First-principles data

r2SCAN+rVV10 gives the clean TiN(100) surface after uptake of 8.4 F atoms/nm² (0.71 nm² surface cell) a back bonds broken per computational cell of 0.0.

transition-state theory on optB88-vdW//r2SCAN+rVV10 gives dicarbonyl(methylcyclopentadienyl)(nitrosyl)molybdenum adsorbed on Si(100)-(2×1), with one H on each dimer atom (1.18 nm² cell, gas at 10 Pa) (remark: not checked against measurements) a log10 of the equilibrium site occupancy (fraction of sites) by the intact molecule at 250 °C, neglecting reactions of -7.6.

HSE06 (relaxed in HSE06) gives an interstitial H2 molecule in amorphous In2O3 (mean over sites beside voids) (remark: a learned potential made the glass; not checked against measurements) a lowest single-hop migration barrier of H$_2$ in charge state 0 of 0.79 eV and a barrier height of the easiest single hop taking H$_2$ to one H on metal and an OH group, charge state 0 of 0.39 eV.

ωB97M-V/SMD//B3LYP-D4 with no outer waters predicts that [Ca(C$_6$H$_5$O$_7$)(H$_2$O)$_5$]- (solvent: water) (dodecahedral, singlet, ligand bound by 1 alcohol OH and 2 carboxyl O, protonated at coordinated alcohol O; ligand, in any protonation state: citrate) has an IAO net charge q(Ca) of 1.75 e, an intrinsic atomic orbital charge on the citrate ligand of -2.78 e, a mean net charge per inner-sphere water molecule in the intrinsic atomic orbital basis of 0.01 e and a most positive IAO partial charge among the hydrogen atoms of 0.424 e.

r2SCAN ΔSCF on r2SCAN+rVV10 geometries predicts that an O atom (bonded to H and C, and to Mg of the surface; donating an H bond to O) of intact adsorbed acetylacetone (enol) on clean MgO(100) (0.71 nm⁻² coverage) (remark: not checked against measurements; at best metastable, as a reacted form is lower) has an initial-state part of the O 1s shift (relative to O bonded to H and C in gaseous Hacac) of 0.95 eV.

r2SCAN+rVV10 predicts that Co_1 on Ta(110) (remark: this method missed its lab check on barriers; functionals disagree on its spin) has an activation energy for adatom hopping along the easiest direction of 0.473 eV.

TASK predicts that Rh (Fm-3m) (remark: not checked against measurements) has a product of bulk resistivity and electron mean free path, ρ₀λ, for constant mean free path of 3.18 ×10⁻¹⁶ Ω m².

ωB97X-D3(BJ) gives gaseous Mg(OEt)⁻ (singlet, anion of: ethoxomagnesium) a Hirshfeld charge q(Mg) of -0.43 e and a Hirshfeld group charge q(OEt) of -0.57 e.

optB88-vdW//rev-vdW-DF2 predicts that AlClI* dissociation to AlCl* + I* on the CoAl(110) surface exposing both Al and Co (remark: this method puts whole depositions too far uphill; a bond is so stretched that an adsorbate may be little more than its pieces) has a ΔE$_{rxn}$ (species adsorbed separately) of -0.16 eV.

HSE06 on r2SCAN geometries predicts that interstitial H (charge 0; as H on metal; nearest metals Zn at 1.8 Å, Zn at 1.9 Å, In at 2.0 Å, Zn at 2.4 Å and Ga at 3.2 Å) in amorphous multicomponent oxide with In, Ga and Zn cations in a mole ratio of 2:1:1 (remark: not checked against measurements; a learned potential made the glass; this form is never the stable one in HSE06) has a standard deviation of the full EPR spectrum due to In, Ga and H hyperfine splittings of 25.4 mT, an RMS field spread σ$_B$ of the whole In, Ga and H EPR hyperfine pattern about its center of gravity (largest single-nucleus contribution excluded) of 16.5 mT and a spin participation ratio (as a fraction of a cell of about 170 atoms) of 0.045.

transition-state theory on HSE06-D3(BJ)//r2SCAN+rVV10 gives the reaction O-H* + Ru(acac)3 → O-Ru(acac)2* + Hacac (Ru(acac)3 = tris(acetylacetonato)ruthenium) at a full inhibitor layer of (dimethylamino)trimethylsilane (bound by SiMe3(NMe2) + H* → SiC3H9* + C2H7N; 0.7 per nm²) on SiOCH, modeled as methylated amorphous SiO$_2$ with 2.8 Si-CH$_3$ and 1.4 OH per nm² (lateral cell area 1.45 nm², under 10 Pa of gas) (remark: not checked against measurements; one patch of a glass that a learned potential made; the separated products may be too high; the slab may have a lower form; with estimated vibrations) a −k$_B$ d ln k$_{des}$/d(1/T) of the gaseous product at 250 °C of 0.62 eV and a log10 of the rate coefficient for desorption of the gaseous product in s⁻¹ at 250 °C of 12.0.

LAK on r2SCAN geometries predicts that an O atom (bonded to 2 In and 2 Zn at 1.95 to 2.21 Å) in amorphous multicomponent oxide with In, Ga and Zn cations in a mole ratio of 1:1:2 (undefected host, quenched structure no. 6) (remark: such values missed their lab check; a learned potential made the glass) has an oxygen-17 quadrupolar coupling C_Q of 2.38 MHz.

transition-state theory on ωB97M-V//r2SCAN+rVV10 predicts that the reaction O-H* + Ru(EtCp)(NC4H4) → O-Ru(NC4H4)* + EtCpH (Ru(EtCp)(NC4H4) = (ethylcyclopentadienyl)(pyrrolyl)ruthenium) on amorphous Ta$_2$O$_5$ surface bearing 4.7 OH groups per nm² (lateral cell area 1.27 nm², under 10 Pa of gas) (remark: r2SCAN+rVV10 missed its lab check on sticking probabilities; one patch of a glass that a learned potential made; the slab has a lower form; with estimated vibrations) has a log10 of the forward rate constant from the adsorbed state (s⁻¹) at 250 °C of -11.1.

ωB97M-V/SMD//B3LYP-D4 gives the aqueous cleavage of the Sn-O bond of Sn(OH)3-OSn(OH)3 (a cluster model of SnO2) by OH⁻ (6 further explicit waters, etchant at 1 mol/L, hydrolysis) (remark: this method missed its lab check; in ωB97M-V/SMD it lies below a neighboring minimum, so is no barrier from that side; includes the metal's uptake of water; the metal may hold too few waters; forms with a further bridge, which can be much lower, were left out) a ΔG(separated reactants → TS) at 25 °C for Sn–O rupture of -129.8 kJ mol⁻¹.

HSE06 on r2SCAN geometries predicts that a Zn atom (bonded to 4 O; to 3 O without the defect; 3.80 Å from the defect) at an O vacancy holding two H (charge 0; as two H on metals; the missing O was bonded to 1 In, 1 Ga and 1 Zn; nearest metals Ga at 1.7 Å, Zn at 1.8 Å, In at 2.7 Å, Zn at 2.8 Å and In at 3.5 Å) in low-density amorphous structure of InGaZnO$_4$ at 5.24 grams per cubic centimetre (remark: such values missed their lab check; a learned potential made the glass) has a nuclear quadrupole coupling constant C_Q of ⁶⁷Zn of 24.8 MHz.

DFT-HSE06 predicts that IrPdB (Fdd2) (r2SCAN structure, axes c < a < b) has a ballistic conductance per unit area across the (111) plane of 0.436 ×10¹⁵ S/m².

ωB97M-V//ωB97X-D3(BJ) predicts that the gas-phase dissociative ionization e⁻ + MoCl3(NCMe)2 → MoCl2(NCMe)2 + Cl⁺ + 2 e⁻ (NCMe: acetonitrile) (remark: not checked against measurements) has a thermochemical threshold E$_{th}$(0 K) of 16.40 eV.

PBEsol on r2SCAN+rVV10 geometries gives an unsupported w-GaN(10$\bar{1}$0) film (P6_3mc, 3 cation layers) (bare surfaces) (remark: not checked against measurements) a γ$_{surf}$ (mean of both faces) of 1.74 J/m2, a formation energy E$_f$ with respect to bulk wurtzite (P63mc) of 599.0 meV per cation and a vacuum-level difference ΔE$_{vac}$ between the two sides (absolute value) of 0.00 eV.

DFT-r2SCAN predicts that C (Fd-3m) (in compression along [111], other stresses relaxed) has a true compressive stress at 29% compression of 527.9 GPa and a true compressive stress at 30% compression of 466.6 GPa.

RPBE//rev-vdW-DF2 gives dissociation of adsorbed CH$_2$CHCHCH into CHCHCHCH* and H* on Si-terminated t-MoSi$_2$(112) (tetragonal) (remark: not checked against measurements) a ΔE$_{rxn}$ (species adsorbed separately) of 0.37 eV.

DFT-r2SCAN predicts that the C$_\text{i}$ defect in platinum dialuminide (PtAl$_2$) (Fm$\bar{3}$m) (most stable site, C next to 1 Pt and 4 Al, host Pt displaced off the lattice sites, C taken from diamond) (remark: not checked against measurements; a lower, broken-up form of the interstitial isn't counted) has a solution energy without ZPE correction of 2.73 eV.

DFT-r2SCAN gives an O atom (bonded to 2 In, 1 Ga and 1 Zn; 3.91 Å from the defect) at an O vacancy (charge +2; the missing O was bonded to 1 In and 2 Ga; nearest metals Ga at 2.2 Å, In at 2.6 Å, Ga at 3.0 Å, Zn at 3.4 Å and In at 3.5 Å) in amorphous multicomponent oxide with In, Ga and Zn cations in a mole ratio of 1:3:2 (remark: such values missed their lab check; a learned potential made the glass; includes a lasting rearrangement of the glass) an oxygen-17 quadrupolar coupling C_Q of -2.82 MHz and an EFG asymmetry parameter η of 0.32.

r2SCAN+rVV10 predicts that ZrO$_2$:Gd (12.5 cat%) in the monoclinic P21/c phase with compensating V_O on 3.12% of sites (epitaxially strained to the (111) plane of the polar phase at +2% biaxial strain, in its own lowest-energy orientation, single Zr$_{28}$Gd$_4$O$_{62}$ SQS) (remark: not checked against measurements) has a direction-averaged clamped-strain static permittivity of 20.8, a clamped static out-of-plane κ for a long axis about 55° and a 2-fold axis about 55° to the film normal, the normal lying in the obtuse angle of 21.1, an average high-frequency dielectric constant ε$_∞$ of 4.86, a smallest principal static relative permittivity, strain-clamped of 18.2, an intermediate principal static dielectric constant at constant strain of 21.3 and a highest principal static relative permittivity at constant strain of 22.8.

HSE06 on r2SCAN+rVV10 geometries gives ZrO$_2$:(Al,F) in the polar Pca2₁ phase, 3.12% cation-site Al and 1.56% anion-site F (zero stress, one Zr$_{31}$AlO$_{63}$F SQS supercell, coherent switching path through the t-phase) (remark: not checked against measurements) a ΔE$_{sw}$ (switching barrier) of 36.1 meV per formula unit.